DFT results

formula & symmetry & system & functional & remark & result \\
\hline
rearranged surface-fluorinated m-ZrO$_2$(-111) slab bearing F, with HF adsorbed at an areal density of 3.0 nm⁻² & - & removal of one surface atom as H2O(g), surface unit cell of 1.33 nm² & rev-vdW-DF2//r2SCAN+rVV10 & not checked against measurements; a rebuilt layer, which a real surface needn't reach; an upper bound & removal energy at the easiest site found, with any ligands taken from the surface 1.46 eV \\
aqueous reaction between the HF$_2$⁻ anion and SiHF$_2$-H that breaks the Si–H bond & - & 3 additional explicit water molecules, 1 M etchant, associative mechanism & ωB97M-V/SMD//B3LYP-D4 & this method missed its lab check & E$_{elec}$(RC) rel. to isolated reactants -18.3 kJ mol⁻¹; electronic energy of INT1 (adduct) relative to the isolated reactants -69.1 kJ mol⁻¹; electronic energy of the second transition state relative to the separated reactants (Si-F forms and H transfer) -42.3 kJ/mol; electronic energy of the second intermediate (adduct) relative to the isolated reactants -50.3 kJ mol⁻¹; electronic energy of the third transition state relative to the separated reactants (Si-H breaks and H transfer) -33.5 kJ/mol; E$_{el}$(product complex) − E$_{el}$(separated reactants) -154.9 kJ mol⁻¹ \\
reaction Ru(cymene)(tmm)* → Ru(cyclo[C(C(CH3)2)CHCHC(CH3)CHCH])(tmm)* + H* on Ru(0001) precovered with 5.0 H per nm² & - & 1.59 nm² cell, cymene: p-cymene, tmm: trimethylenemethane & harmonic transition-state theory on r2SCAN+rVV10//rev-vdW-DF2 & the same calculation in rev-vdW-DF2 missed its lab check on clean surfaces' barriers; the search may have missed a lower arrangement of the layer; may be too fast, as any rise to the separated fragments isn't counted & log10(k$_1$/s⁻¹), forward step, T = 200 °C 12.5; log10(k$_1$/s⁻¹), forward step, T = 300 °C 12.6; log10(k$_1$/s⁻¹), forward step, T = 400 °C 12.6 \\
gaseous TeMe(SiH3)⁺ & - & doublet, cation of: methyl(silyl)tellurium & ωB97X-D3(BJ) & - & Te Hirshfeld charge 0.55 e; Hirshfeld fragment charge of the CH3 ligand 0.15 e; net Hirshfeld charge of the SiH3 fragment 0.30 e; net Hirshfeld spin population at the Te site 0.89; Hirshfeld spin population ρ$_s$(CH₃) 0.06; silyl Hirshfeld spin population 0.06 \\
bare amorphous InGaZnO4 & - & surface In atom (bonded to 3 O, and to N of the adsorbate; 0.7 Å below the adsorbate-free surface's top heavy atom) beside intact adsorbed SiH3(NiPr2), coverage 0.86 per nm² & HSE06 ΔSCF on r2SCAN+rVV10 geometries & its lab check passed, but had no case like this; one small patch, and a learned potential made the glass; partly dissociated, with a bond stretched by over 18%; its calibration, in a metal, may not carry over; at best metastable, as a reacted form is lower; a bond of the surface opens & indium 3d5/2 ionisation energy referred to the adsorbate-free surface's vacuum level after calibration against a single measured line 451.12 eV \\
scandium–gold neutral-atom pair in isolation & - & lowest electronic state found, head-on collision, vs. center-of-mass energy & scalar-relativistic CCSD(T) & not checked against measurements & r$_{min}$ at 1 eV 1.886 Å; r$_{min}$ at 3 eV 1.791 Å; r$_{min}$ at 10 eV 1.606 Å; r$_{min}$ at 30 eV 1.369 Å; r$_{min}$ at 100 eV 1.098 Å \\
gas-phase dissociation InCl2(NEtMe)⁻ → InCl(NEtMe)⁻ + Cl & - & - & ωB97M-V//ωB97X-D3(BJ) & not checked against measurements & dissociation energy D_0 3.03 eV \\
the Σ29 (730)[001] symmetric tilt grain boundary in diamond-cubic Si & - & - & hybrid DFT (HSE06) & from thin grains and few k-points, so it can be tenths of an eV off & calculated E$_g$ 1.37 eV; position of the highest occupied level relative to the bulk valence band edge -0.11 eV; lowest empty level relative to the bulk CBM 0.13 eV \\
monoclinic HfO$_2$, space group P21/c, with Sn substituted on 6.25% of the cation sublattice & - & epitaxial constraint: polar phase (111), biaxial strain 0%, orientation of lowest energy for this phase, 1 SQS, Hf$_{30}$Sn$_2$O$_{64}$ & DFT-LDA & not checked against measurements; the monoclinic phase is strongly distorted & direction-averaged clamped-strain static permittivity 22.6; strain-clamped static permittivity along the film normal, long axis at ~55° and twofold axis at ~55° to the normal, normal within its acute angle 19.7; tr(ε$_∞$)/3 4.95; minimum principal value of the static relative permittivity tensor at fixed strain 15.0; intermediate principal value of the clamped static dielectric tensor 21.2; greatest principal value of the static relative permittivity tensor at zero strain change 31.7 \\
clean NiAl(110) slab & - & surface Al atom (bonded to 6 Ni and 3 Al, and to Cl of the adsorbate; 0.1 Å above the adsorbate-free surface's top heavy atom; one of 4 alike) beside intact adsorbed HfCl4, adsorption density 1.08 nm⁻² & RPBE ΔSCF on r2SCAN+rVV10 geometries & its lab check passed, but had no case like this & ΔE$_B$(Al 2p3/2) relative to the substrate line 0.33 eV \\
amorphous In-Ga oxide (In:Ga = 3:1) & - & O atom (bonded to 3 In; 2.98 Å from the defect) at an O vacancy holding one H (charge -1; as H on metal; the missing O was bonded to 3 In and 1 Ga; nearest metals In at 2.0 Å, Ga at 2.1 Å, In at 2.5 Å, In at 3.3 Å and In at 3.6 Å) & HSE06 on r2SCAN geometries & such values missed their lab check; a learned potential made the glass; it may ionize in a larger cell; metals trap two of the electrons, and in HSE06 such forms are almost never as stable as charge +1; includes a lasting rearrangement of the glass & ¹⁷O quadrupolar coupling constant C_Q 5.85 MHz \\
NaCl-type MgO & - & (111)-oriented film under -2% biaxial strain, space group R-3m & r2SCAN+rVV10 & not checked against measurements & mean Mg–X distance (X = bonded atom) 2.071 Å; shortest Mg–ligand distance 2.071 Å; effective co-ordination number of magnesium 6; largest magnesium shift from the ideal position 0.00 Å; largest oxygen shift from the ideal position 0.00 Å \\
Mo-site vacancy in a freestanding trigonal-prismatic (2H) MoTe$_2$ monolayer & - & - & dielectric-dependent range-separated hybrid r2SCAN & a charge is only barely stable & largest stable q (signed) 1 e; lowest stable charge state -2 e \\
phosphorus–selenium neutral-atom pair in isolation & - & lowest state found, referenced to the free atoms & scalar-relativistic r2SCAN & not checked against measurements & interatomic potential energy U(r) at r = 0.2 Å 9614.9 eV; interatomic potential energy U(r) at r = 0.25 Å 5970.9 eV; interatomic potential energy U(r) at r = 0.3 Å 3868.0 eV; interatomic potential energy U(r) at r = 0.35 Å 2625.7 eV; interatomic potential energy U(r) at r = 0.4 Å 1863.5 eV; interatomic potential energy U(r) at r = 0.45 Å 1373.3 eV \\
NiSi & #62 & Sn dissolved, chemical potentials bounded by the elemental phases or spontaneous vacancy formation, competing compounds not considered & PBEsol on r2SCAN geometries & not checked against measurements & equilibrium activation energy for diffusion by the interstitial mechanism, relative to its most stable site (Ni-rich limit) 5.60 eV; equilibrium activation energy for diffusion by the interstitial mechanism, relative to its most stable site (Si-rich limit) 4.42 eV \\
wurtzite AlN with Ga on 16.7% of the cation sites and La on 16.7% of the cation sites & - & stress-free, one quasi-random Al32Ga8La8N48 cell & DFT (PBEsol) & - & longitudinal wave velocity along the c axis at constant electric displacement 8.03 km s⁻¹ \\
a-In–Ga–Zn–O with cation ratio In:Ga:Zn = 10:1:1 & - & In atom (neighbours O at 2.10, 2.11, 2.11 and 2.22 Å; H at 1.97 Å; nearest metal In at 3.24 Å; 1.97 Å from the defect) at an O vacancy holding one H (charge -1; as H on metal; the missing O was bonded to 3 In; nearest metals In at 2.1 Å, In at 2.2 Å, In at 2.4 Å, Ga at 2.9 Å and In at 3.5 Å) & DFT (r2SCAN) & such values missed their lab check, which had only other elements; a learned potential made the glass; it may ionize in a larger cell; metals trap two of the electrons, and in HSE06 such forms are almost never as stable as charge +1; includes a lasting rearrangement of the glass; the sign means little, as η is near 1 & C_Q(¹¹⁵In) 253 MHz; asymmetry parameter of the nuclear quadrupole interaction 0.91 \\
Al2SiO5 on GaN(0001) & - & model's 2 Si atoms bonded to four O and one N in the amorphous Al2SiO5 in a stack & PBEsol on HSE06 geometries & atoms' shifts narrowly missed their lab check; one small model of the interface; the frozen core made Si's shifts 12% too large in test molecules & ⟨ΔE$_B$⟩ of Si 2p (initial state, zero at the mean line inside the amorphous Al$_2$SiO$_5$) 0.40 eV; lowest initial-state shift ΔE$_B$ of the Si 2p level relative to its mean in the interior of the amorphous Al$_2$SiO$_5$ 0.32 eV; highest initial-state Si 2p binding energy shift with respect to the average inside the a-Al$_2$SiO$_5$ 0.48 eV \\
gas-phase reaction TiBr4 + H2S → TiBr3(SH) + HBr & - & - & PBE0-D3(BJ) & not checked against measurements & reaction enthalpy at 298 K 53.0 kJ mol⁻¹; reaction entropy change at 298 K, 1 bar 20 J/(mol K) \\
gaseous SnF2(OH)⁺ & - & singlet, cation of: difluoro(hydroxo)tin & ωB97X-D3(BJ) & - & center-to-ligand Sn-F separation 1.842 Å; distance between the tin and oxygen atoms 1.873 Å; bond angle ∠(F–Sn–F) 115 deg; F-Sn-O bond angle (min.) 120 deg; ∠(F–Sn–O)_max 125 deg \\
Mo & #229 & He at a vacancy trap site, p(He) = 1 bar, vacancies in thermal equilibrium, compound formation neglected & DFT (r2SCAN) & not checked against measurements & log10 of the equilibrium concentration of dissolved He in atoms per host atom at 100 °C -71.2; log10 of the equilibrium concentration of dissolved He in atoms per host atom at 400 °C -42.2; log10 of the equilibrium concentration of dissolved He in atoms per host atom at 800 °C -28.6 \\
iridium–gold neutral-atom pair in isolation & - & lowest electronic state found, head-on collision, vs. center-of-mass energy & scalar-relativistic Hartree-Fock & not checked against measurements; lacks spin-orbit coupling, which matters here & r$_{min}$ at 1 eV 2.202 Å; r$_{min}$ at 3 eV 2.046 Å; r$_{min}$ at 10 eV 1.806 Å; r$_{min}$ at 30 eV 1.555 Å; r$_{min}$ at 100 eV 1.268 Å \\
TiN & #225 & tensile axis [111], superimposed isotropic tension held at 2 GPa, remaining stresses relaxed, with the hydrostatically expanded crystal as the stress and strain reference & DFT (r2SCAN) & past the first instability in r2SCAN & volumetric strain at a tensile strain of 30% 21.1 %; volumetric strain at a tensile strain of 32.5% 23.3 %; volumetric strain at a tensile strain of 35% 25.6 %; volumetric strain at a tensile strain of 37.5% 27.9 %; volumetric strain at a tensile strain of 40% 30.2 %; volumetric strain at a tensile strain of 42.5% 32.3 % \\
gaseous SeO2 & - & name: selenium dioxide & ωB97X-D3(BJ) & - & harmonic vibrational frequency of mode 1 of 3 (ascending order) 391 cm-1; harmonic vibrational frequency of mode 2 of 3 (ascending order) 1044 cm-1; harmonic vibrational frequency of mode 3 of 3 (ascending order) 1081 cm-1 \\